Within r2SCAN ΔSCF on r2SCAN+rVV10 geometries, a surface Ge atom (bonded to 3 Ge, and to Cl of the adsorbate; 0.5 Å below the adsorbate-free surface's top heavy atom) beside reacted SiH2Cl2 (split into ClH2Si (on Ge) and Cl (on Ge)) on pristine p(2×2)-reconstructed Ge(100) with buckled dimers (coverage 0.78 per nm²) (remark: its lab check passed, but had no case like this; a 3p hole stands in for the 3d one; other products may be lower) is found to have a binding energy Eb of the germanium 3d5/2 level with respect to the vacuum level of the surface without adsorbates (calibrated to one measured line) of 34.29 eV, an EB(Ge 3d5/2) − EB(substrate Ge 3d5/2) of 0.49 eV, an initial-state Ge 3d5/2 chemical shift referenced to the substrate signal of 0.28 eV and a final-state contribution to the Ge 3d5/2 core-level shift relative to the substrate peak of 0.21 eV.